DFT results

Q: What does r²SCAN + T-matrix and Boltzmann transport give for the O vacancy in indium gallium zinc oxide (ZnInGaO4) (R3m, rhombohedral) (ordered model, O site with 1 Ga and 3 In neighbors, q = +2, defect density 1e20 cm⁻³, without phonon-carrier scattering) (remark: this method missed its lab check on dopants that give free carriers; the defect's scattering is probably a little low; the real, disordered material conducts heat much less well; a lower structure may have been missed; this charge state may not be the stable one)?
A: The κL ∥ c at room temperature is 14.9 W/m·K.